DFT results

Zr₃GeO₈(001)/SiO₂(001) [P4₁2₁2] was studied in r2SCAN+rVV10 with HSE06 band edges, where its band offset VBM(Zr₃GeO₈) − VBM(SiO₂) equals 0.926 eV and its band offset CBM(Zr₃GeO₈) − CBM(SiO₂) equals -0.914 eV.
Within r2SCAN+rVV10 with HSE06 band edges, Sb₂Se₃(101)/CuGaSe₂(110) is found to have a band offset VBM(Sb₂Se₃) − VBM(CuGaSe₂) of -0.642 eV and a band offset CBM(Sb₂Se₃) − CBM(CuGaSe₂) of -0.665 eV.
Within r2SCAN+rVV10 with HSE06 band edges, BaSrTi₂O₆(100) [perovskite (110)]/CaF₂(110) is found to have a band offset VBM(BaSrTi₂O₆) − VBM(CaF₂) of 3.90 eV and a band offset CBM(BaSrTi₂O₆) − CBM(CaF₂) of -2.29 eV.
Within r2SCAN+rVV10 with HSE06 band edges, SnS₂(0001)/BaSnF₆(11-20) is found to have a band offset VBM(SnS₂) − VBM(BaSnF₆) of 3.83 eV and a band offset CBM(SnS₂) − CBM(BaSnF₆) of -1.64 eV.
Within r2SCAN+rVV10 with HSE06 band edges, WS₂(0001)/hexagonal MoS₂(0001) is found to have a band offset VBM(WS₂) − VBM(MoS₂) of 0.230 eV and a band offset CBM(WS₂) − CBM(MoS₂) of 0.288 eV.
GaAs(110)/BeTe(110) was studied in r2SCAN+rVV10 with HSE06 band edges, where its band offset VBM(GaAs) − VBM(BeTe) equals 0.344 eV and its band offset CBM(GaAs) − CBM(BeTe) equals -0.733 eV.
Ca₃AsN(110)/Si(111), lattice match 3 was studied in r2SCAN+rVV10 with HSE06 band edges, where its band offset VBM(Ca₃AsN) − VBM(Si) equals 0.456 eV and its band offset CBM(Ca₃AsN) − CBM(Si) equals 0.971 eV.
TiS₂(0001)/BaSiO₃(001) was studied in r2SCAN+rVV10 with HSE06 band edges, where its band offset VBM(TiS₂) − VBM(BaSiO₃) equals 0.864 eV and its band offset CBM(TiS₂) − CBM(BaSiO₃) equals -4.98 eV.
Fm-3m LaN(100) on R-3m NaN3(01-12) was studied in r2SCAN+rVV10 with HSE06 band edges, where its band offset VBM(LaN) − VBM(NaN₃) equals 2.88 eV and its band offset CBM(LaN) − CBM(NaN₃) equals -1.72 eV.
LaNbO₄(010)/GaP(110) was studied in r2SCAN+rVV10 with HSE06 band edges, where its band offset VBM(LaNbO₄) − VBM(GaP) equals -3.33 eV and its band offset CBM(LaNbO₄) − CBM(GaP) equals -0.283 eV.
Within r2SCAN+rVV10 with HSE06 band edges, Li₂AgSb(110)/CuGaS₂(101) is found to have a band offset VBM(Li₂AgSb) − VBM(CuGaS₂) of 1.03 eV and a band offset CBM(Li₂AgSb) − CBM(CuGaS₂) of -0.489 eV.
Within r2SCAN+rVV10 with HSE06 band edges, CsH(100)/hexagonal BN(0001) is found to have a band offset VBM(CsH) − VBM(BN) of 3.02 eV and a band offset CBM(CsH) − CBM(BN) of 0.728 eV.
MgF₂(100)/trigonal SiO₂(01-11) was studied in r2SCAN+rVV10 with HSE06 band edges, where its band offset VBM(MgF₂) − VBM(SiO₂) equals -1.93 eV and its band offset CBM(MgF₂) − CBM(SiO₂) equals -0.163 eV.
Within r2SCAN+rVV10 with HSE06 band edges, SiO₂(001) [I-42d]/Ag₂BaGeS₄(001) is found to have a band offset VBM(SiO₂) − VBM(Ag₂BaGeS₄) of -3.81 eV and a band offset CBM(SiO₂) − CBM(Ag₂BaGeS₄) of 2.39 eV.
Within r2SCAN+rVV10 with HSE06 band edges, P-3m1 La2O3(01-11) on I-42m Cu2ZnGeS4(001) is found to have a band offset VBM(La₂O₃) − VBM(Cu₂ZnGeS₄) of -1.93 eV and a band offset CBM(La₂O₃) − CBM(Cu₂ZnGeS₄) of 1.69 eV.
Within r2SCAN+rVV10 with HSE06 band edges, Cmcm KCuO2(010) on F-43m LiZnP(110) is found to have a band offset VBM(KCuO₂) − VBM(LiZnP) of -2.36 eV and a band offset CBM(KCuO₂) − CBM(LiZnP) of -1.27 eV.